crystal & space group & theory & formation energy [eV/atom] & experiment \\
\hline
Sr$_8$Pd$_2$In & C2/m & r2SCAN & -0.30 & - \\
Cd$_3$PtO$_2$(BO$_3$)$_2$ & C2/m & r2SCAN & -1.66 & - \\
Cs$_2$Rb$_3$TlF$_6$ & C2/m & r2SCAN & -2.68 & - \\
La4NiTe & P21/m & r2SCAN & -0.65 & - \\
TlAgCoBr$_4$ & I-4 & r²SCAN+U+rVV10 & -0.61 & - \\
La$_2$S$_3$ & P2$_1$/m & r²SCAN+rVV10 & -2.48 & La2S3 (phase not stated): formation enthalpy = -289 kcal/mol (298 K) \\
TbNiGa$_4$ & Cmcm & r2SCAN & -0.58 & - \\
MgNi$_2$Fe$_3$Sb(PO$_4$)$_6$ & P1 & r²SCAN+U & -2.16 & - \\